DFT results

Q: What does DFT (r2SCAN) give for Zr2CuSe4 (Fd-3m, No. 227) (remark: doubtful: it includes the strain energy of another functional's geometry)?
A: The formation energy per atom is -1.30 eV/atom.

Q: What does optB88-vdW give for ordered WS1.5Se0.5 (P3m1, No. 156)?
A: The theoretical largest gap near EF is 0.817 eV and the theoretical energy separation between the highest filled and lowest empty states is 0.817 eV.

Task: estimate the DFT-PBEsol result for Li4CaMgSi2 (R3m).
Answer: bulk elastic modulus 27 GPa

Task: estimate the PET-MAD-S 1.6 (machine-learned potential) result for V_{C}^0 (site 3 of 3) in TaC (P6_3mc, No. 186) (36-atom cell, Ta-rich).
Answer: ΔEf 1.55 eV

Task: estimate the DFT (LDA) result for a neutral Ge vacancy (site 2 of 9) in Ge9Si (Cm) (30-atom cell).
Answer: average outward displacement of the defect's nearest neighbors -0.460 Å and greatest distance moved by any host atom 0.481 Å

Q: What does DFT-PBEsol give for the (100) surface of B19 WIr (Pmma) (6.7 Å film)?
A: The work function Φ is 5.19 eV.

Task: estimate the DFT-PBE result for In6Ga4P6SbAs3 (Pm, No. 6).
Answer: theoretical energy gap 0.00 eV

Task: estimate the hybrid DFT (HSE06) result for Cd3Hg3S2Se4 (P3m1, No. 156).
Answer: theoretical largest gap near EF 0.496 eV and theoretical energy separation between the highest filled and lowest empty states 0.496 eV